Within PBE, HgBe₃S₃Se in P3m1 (remark: doubtful) is found to have a static dielectric constant of 10.7.

Within PBEsol, strontium lanthanum gallate in I4mm (-0.5% biaxial strain in the (100) plane) is found to have a static dielectric constant of 30.6. In the lab, unstrained SrLaGaO4 (I4/mmm) shows a static permittivity of 22 (300 K, at 10 GHz).

GeSi₃O₈ in Cmmm (+0.8% biaxial strain in the (001) plane) was studied in PBEsol, where its static dielectric constant equals 12.1.

ferruccite (NaBF4) in Cmcm (+3.6% shear strain between [010] and [001]) was studied in r2SCAN, where its static dielectric constant equals 4.1.

SrCdF4 in R-3m (at 8 GPa) was studied in PBEsol, where its static dielectric constant equals 6.6.

tetragonal hafnium(IV) oxide was studied in PBEsol (remark: doubtful), where its static dielectric constant equals 61.4. When HfO2 (phase not stated) is measured, the static permittivity is 25 (298 K).

Within PBEsol, InGaMgO₄ in R3m (+3% biaxial strain in the (0001) plane) is found to have a static dielectric constant of 10.5.

Within PBEsol, BeSO4 in I-4 (-1% uniaxial strain along [110]) is found to have a static dielectric constant of 4.4.

Within PBE, anhydrous magnesium chloride in P4₂/mnm (+1% biaxial strain in the (001) plane) is found to have a static dielectric constant of 9.8.

Within PBE, InAlN2 in P3m1 (+1% uniaxial strain along [0001]) (remark: doubtful) is found to have a static dielectric constant of 11.6.

aluminum orthoniobate in Pbcn (+1.2% biaxial strain in the (001) plane) was studied in PBEsol, where its static dielectric constant equals 75.7. Experiment gives unstrained AlNbO4 (C2/m) a static permittivity of 12 (ceramic, microwave frequency).

Within PBEsol, Ge₃SiO₈ in R3̄ (+1.2% biaxial strain in the (0001) plane) is found to have a static dielectric constant of 19.8.

perovskite potassium trifluoromagnesate in Pm3̄m was studied in PBEsol, where its static dielectric constant equals 7.1. When it is measured, the static permittivity is 5.98.

Li₂TiMoO₆ in R3 (on the lattice of Li2SnMoO6) was studied in PBE, where its static dielectric constant equals 32.5.

MgZnO2 in P4/mmm (+1.5% biaxial strain in the (001) plane) was studied in PBEsol, where its static dielectric constant equals 18.6.

CdSnF6 in R-3 (+4.5% biaxial strain in the (0001) plane, other dimensions held) was studied in PBE, where its static dielectric constant equals 5.6.

caesium dihydrogen phosphate in P2₁ (-2.4% biaxial strain in the (001) plane) was studied in r2SCAN, where its static dielectric constant equals 5.6. Measurements on unstrained CsH2PO4 (P21/m) find a static permittivity of 6.15 (285 K, at 9.5 GHz).

LiNaClBr in R3m (-3% biaxial strain in the (0001) plane) was studied in PBE, where its static dielectric constant equals 9.9.

Within PBE+D3, common salt (+1.5% uniaxial strain along [111]) is found to have a static dielectric constant of 6.8. In the lab, unstrained NaCl (rock salt, Fm-3m) shows a static permittivity of 5.85 (slowly varying field).

β-trisilicon tetranitride (started as P63) was studied in PBE, where its static dielectric constant equals 8.1. Measurements on Si3N4 (P63/m) find a static permittivity of 7.9 (β, ceramic, 298 K).

titanium(IV) oxide in P3₁21 (on the lattice of SnO2) was studied in PBE, where its static dielectric constant equals 8.5. When unstrained TiO2 (rutile, P42/mnm) is measured, the static permittivity is 173 (single crystal, along the principal crystal axis).

Within PBEsol, zincblende aluminum monophosphide in F4̄3m (-3% uniaxial strain along [110]) is found to have a static dielectric constant of 10.4. In experiments on unstrained AlP (F-43m), the static permittivity is 9.8 (300 K).

tetragonal scheelite NaO₄I was studied in PBE, where its static dielectric constant equals 9.3. Measurements on NaO4I (I41/a) find a static permittivity of 6.3 (scheelite structure, polycrystal, 298 K).

Within PBE, CuAu-ordered GaAlN2 in P-4m2 (-3% uniaxial strain along [001]) is found to have a static dielectric constant of 9.5.